Simulation summary

(110)-oriented tetragonal Nb₅S₂ surface in I4/mmm, No. 139, slab thickness = 9.5 Å / PBEsol / density of states within about 0.2 eV of the Fermi level: 0.747 states/eV per atom
monoclinic HfZr₅C₃O₂ in Cm, No. 8 / r2SCAN / energy of formation: -1.7 eV/atom
monoclinic ordered Sn₀.₃Ge₀.₆Si₀.₁ in Cm, No. 8, germanium-site aluminum (site 2 of 6), 1 of 18 replaced / optPBE-vdW / density of states within about 0.4 eV of the Fermi level: 0.167 states/eV per atom
Sr4RuO6 in R-3c / SevenNet-l3i5 (machine-learned potential) / energy of formation: -2.3 eV/atom
monoclinic La₃YPt₈ in Cm, No. 8, platinum-site silver (site 1 of 4), 1 of 24 replaced / HSE06 / density of states within about 0.4 eV of the Fermi level: 0.357 states/eV per atom
damiaoite (PtIn₂), (311) facet, slab thickness = 3.8 Å / N12 / work function: 3.5 eV
HfWSi in Pnma, Re substituting for W, 1 in 8 / PBEsol / density of states within about 0.4 eV of the Fermi level: 0.449 states/eV per atom
(100)-oriented monoclinic La₃NOS₂ surface in C2/m, No. 12, slab thickness = 7.8 Å / HSE06 / ionization energy: 4.4 eV